DFT results

Task: estimate the HSE06 result for BeMg2SeTe2 (Imm2).
Answer: calculated minimum direct band gap 2.506 eV and hole conductivity effective mass (directional harmonic mean) 0.657 m₀